Within r2SCAN+D3(BJ), a neutral Nb monovacancy (VNb) (3-fold site) in Nb5B2As in Fmmm (32 atoms per supercell, pure elements as reference) is found to have a defect formation enthalpy ΔHf of 4.28 eV.
Within PET-OMAD-S (machine-learned potential), a neutral Rh monovacancy (VRh) in Sr6RhPt in P-31c (32 atoms per supercell, pure elements as reference) is found to have a defect formation enthalpy ΔHf of 0.39 eV.
Within N12, the neutral O interstitial (O(i)) in La3Pt2Zn4 in C2/m (27 atoms per supercell, pure elements as reference) (remark: doubtful: it includes the strain energy of another functional's geometry) is found to have a defect formation enthalpy ΔHf of -3.98 eV.
A neutral O monovacancy (VO) in A-site-ordered perovskite LaFe4Cu3O12 (40 atoms per supercell, pure elements as reference) was studied in r2SCAN meta-GGA (remark: doubtful), where its defect formation enthalpy ΔHf equals 2.27 eV.
Within HSE06 hybrid DFT, a neutral vanadium monovacancy (v(V)) in KVCl6 in F-43m (32 atoms per supercell, pure elements as reference) (remark: doubtful: it includes the strain energy of another functional's geometry) is found to have a defect formation enthalpy ΔHf of 6.17 eV.
Within DFT (PBEsol), a neutral Ag monovacancy (VAg) (6-fold site) in Ti3Ag3S8 in R-3m (28 atoms per supercell, pure elements as reference) is found to have a defect formation enthalpy ΔHf of 0.59 eV.
A neutral Ni vacancy (site 1 of 4) in LaY3Ni8 in Cm (36-atom cell, from the pure elements) was studied in PET-OMat-S (machine-learned potential), where its defect formation enthalpy ΔHf equals 1.54 eV.
A neutral Se monovacancy (VSe) (4-fold site) in GeSe in Cm (30-atom supercell, Ge-rich conditions) was studied in DFT (PBEsol), where its defect formation enthalpy ΔHf equals 1.44 eV.